With DFT (PBEsol), we obtain for SnSi₄C₃Ge₂ in #160 a density of states within about 0.2 eV of the Fermi level of 0.133 states/eV per atom.
Calculations on a neutral vacant nickel site in CdNiO₂ in #166 (28-atom simulation cell) with DFT (PBEsol) yield a density of states within about 0.4 eV of the Fermi level of 0.352 states/eV per atom, a net spin moment of the cell of 9.996 μB and a largest spin moment on one atom of 1.247 μB.
Calculations on Pb₂Si(010) in #44 (6.9 Å thick layer) with DFT (PBE) (remark: doubtful: the cells may differ in a second way, such as a distortion that only some of them made, so their differences needn't come from the stated change) yield a work function of 3.76 eV.
With CHGNet 0.3.0 (machine-learned potential), we obtain for the (0001) surface of C40 CrSi2 in P6222 (8.4 Å film) a surface energy of 0.54 J/m².
With r²SCAN+D3(BJ), we obtain for a sheet of Hf2ZrTiS8 in P2/m (2 layers) a mean electron mass of 0.60 electron masses.
With DFT (PBEsol), we obtain for MgAg₆Cl₈ in #139 a lattice constant a of 7.672 Å and a lattice constant c of 10.85 Å.
Calculations on Mo₂WAl in #44 with EAM (force field) yield a volume of 16.2 Å³ per atom.
Calculations on the (100) surface of TaMo2 in Fmmm (6.3 Å film) with DFT (r2SCAN) yield a mean distance to the nearest neighbour of 2.589 Å, a distance between the film's outermost nuclei of 4.766 Å and a shortest distance between two atoms of 2.550 Å.
Calculations on Hg₄ZnS₅(112̄0) in #160 (8.3 Å thick layer) with DFT (r2SCAN) yield a surface energy of 0.23 J/m².
Calculations on the (100) surface of Sc4InN5 in I4/m (14.4 Å film) with PET-OMAD-S (machine-learned potential) yield a surface energy of 1.67 J/m².
Calculations on selenium at the tellurium position (next to 2 Pb and 4 Sn) in PbSnTe₂ in #123 (substitution level 1/16) with DFT (PBEsol) yield a substitution energy of -0.16 eV.
With DFT (r2SCAN), we obtain for HfNb₅N₆ in #187 a lattice constant a of 2.991 Å and a lattice constant c of 16.70 Å.
In the lab, Al0.5In0.5N (alloy, wurtzite, P63mc) shows an optical gap of 2.56 eV (film, sputtered on sapphire, degenerate n-type 10^20-10^21 cm-3, Burstein-Moss shifted). Calculations on AlInN₂ in #8 with DFT (r2SCAN) yield a calculated band gap of 1.80 eV.
With PET-OMat-S (machine-learned potential), we obtain for a neutral interstitial hydrogen atom in ScAlCTe in #160 (vs. pure elements, 28 atoms/cell) a defect formation energy of -0.54 eV.
With DFT (PBEsol), we obtain for a neutral vacant oxygen site (next to 1 W) in tetragonal tungsten(VI) oxide in #129 (32-atom simulation cell) a largest shift of a host atom of 0.349 Å.
Calculations on magnesium at the lithium position in Li₂ZnSnO₄ in #12 (12.5% Mg-doped) with DFT (PBE) yield a lattice constant a of 10.18 Å, a lattice constant b of 3.149 Å, a lattice constant c of 5.372 Å, a mean distance from the doped site to its 6 nearest neighbours of 2.163 Å and a change in volume per atom of 2.171 %.